{"formula": "a-InGaZnO4 (cooling rate 3 K/ps)", "case": "Zn atom (neighbours O at 1.82, 1.91 and 1.98 Å; nearest metal Ga at 2.78 Å; 2.32 Å from the defect) at an O vacancy (charge +2; the missing O was bonded to 1 In, 1 Ga and 1 Zn; nearest metals Ga at 2.2 Å, In at 2.3 Å, Zn at 2.3 Å, Zn at 2.7 Å and Zn at 3.2 Å)", "xc": "HSE06 ΔSCF on r2SCAN geometries", "remark": "not checked against measurements; a learned potential made the glass; without the cell's charged background, about 0.2 eV higher per unit of positive charge", "core-level Zn 2p binding-energy shift (relative to its element's mean in the defect-free film) [eV]": 0.75}